First-principles data

formula & system & functional & remark & result \\
\hline
clean (111)-oriented Cu2O surface & surface Cu atom (bonded to H and O; 1.1 Å below the adsorbate-free surface's top heavy atom; one of 3 alike) beside reacted trisilylamine (split into H8NSi3 (on Cu and O) and H (on Cu)), surface coverage 0.81 nm⁻² & r²SCAN ΔSCF on r²SCAN+rVV10 geometries & its lab check passed, but had no case like this; another termination may be more stable; the surface is metastable, as it has a lower form; its calibration, in a metal, may not carry over; other products may be lower; less sure for a transition metal in a compound & Cu 2p3/2 binding energy (referenced to the vacuum level of the adsorbate-free surface, calibrated to one measured line) 938.02 eV \\
bare Cu(111) & surface Cu atom (bonded to 9 Cu, and to Cl of the adsorbate; level with the adsorbate-free surface's top heavy atom; one of 5 alike) beside the adsorbed product of the step WCl5 → WCl4* + Cl*, coverage 1.14 per nm² & PBEsol ΔSCF on r²SCAN+rVV10 geometries & its lab check passed, but had no case like this; may be in another magnetic state; the product may have lower forms & Cu 2p3/2 core-level binding energy (CLBE, Fermi-level reference, aligned to one measured peak) 932.52 eV; Cu 2p3/2 binding energy shift relative to the substrate peak -0.29 eV \\